First-principles data

LDA predicts that Y$_\text{i}$ (q = 0) in Y$_{8}$SiSe$_{3}$S$_{4}$ (space group #166) (calculated in a cell of 32 atoms) has an electronic DOS in a window of about ±0.4 eV centered on the Fermi energy of 0.442 states/eV per atom.
HSE gives a (001) film of HfIn$_{2}$O$_{5}$ (thickness t ≈ 11 Å (ordered-cell indices), V substitution at the outermost In sites) a magnetic moment per atom of 0.2 μB per atom.
GGA-PBEsol gives Cr2AlC (space group R3m) a volume of 11 Å³/atom.
HSE gives Sn substituting for Cu in CaCuO2 (space group P4/mmm) (25% Sn) an electronic DOS in a window of about ±0.4 eV centered on the Fermi energy of 0.178 states/eV per atom.
HSE gives Mg$_\text{In}$ (next to 4 P) in Ga$_{3}$In$_{5}$P$_{6}$Sb$_{2}$ (space group #42) (substituted fraction x = 1/10) a calculated widest DOS gap near the Fermi level E$_{F}$ of 1.152 eV and a calculated gap between the highest occupied and lowest unoccupied levels of 0.000 eV.
rev-vdW-DF2 gives V$_\text{Ti}$ (q = 0) in Ni$_{2}$TaTiSi$_{2}$ (space group #38) (calculated in a cell of 24 atoms) an electronic DOS in a window of about ±0.4 eV centered on the Fermi energy of 0.698 states/eV per atom.
r²SCAN predicts that the (110) CuRh$_{8}$ surface (space group #139) (film 16.9 angstroms in thickness) has a mean NN distance of 2.631 Å, a slab thickness between the outermost nuclei of 14.98 Å and a shortest interatomic distance of 2.583 Å.
r²SCAN+SOC gives Pt$_{2}$Ti$_{2}$S$_{3}$Se$_{5}$ (space group #6) (remark: doubtful: the average over energy may be far from the value at the Fermi level itself, and can even change the other way) an electronic DOS in a window of about ±0.4 eV centered on the Fermi energy of 0.217 states/eV per atom.
HSE predicts that the (001) surface of NbV2Ga2 (space group C2/m) (4.8 Å film) has a magnetic moment per atom of 0.8 μB per atom.
r²SCAN predicts that Cr3GaHfSe8 (space group R3m) has a max. atomic spin moment m$_{s}$ of 3.014 μ_B.
GGA-PBEsol gives Al$_\text{Sn}$ (site 2 of 3) in ordered Sn$_{0.1875}$Ge$_{0.75}$Si$_{0.0625}$ (space group #156) (substituted fraction x = 1/9) (remark: doubtful) a total magnetization of the cell of 0.218 μ_B and a max. atomic spin moment m$_{s}$ of 0.017 μ_B.
r²SCAN+rVV10 predicts that B$_\text{i}$ (q = 0) in V$_{5}$B$_{2}$Ge (space group #140) (32-atom supercell, referenced to the pure elements) (remark: doubtful: it includes the strain energy of another functional's geometry) has a ΔE$_{f}$ of 1.3 eV.
r²SCAN predicts that Al$_{2}$Ir$_{2}$FeMnHf$_{2}$ (space group #115) has a lattice parameter along the a axis of 4.404 Å and a c lattice constant of 6.327 Å.
HSE gives PdAu2Sn4 (space group C2/m) a calculated energy gap of 0.0 eV.
SOGGA predicts that NiTaO4 (space group I41md) has a hole effective mass m$_{h}$* harmonically averaged over directions of 4.654 m0 and a max. atomic spin moment m$_{s}$ of 0.782 μ_B.
HSE predicts that Co substituting for Li in K2LiAlH6 (space group Fm-3m) (1 in 4) has a calculated widest DOS gap near the Fermi level E$_{F}$ of 2.064 eV, a calculated gap between the highest occupied and lowest unoccupied levels of 2.064 eV, a total magnetization of the cell of 2 μ_B and a max. atomic spin moment m$_{s}$ of 1.859 μ_B.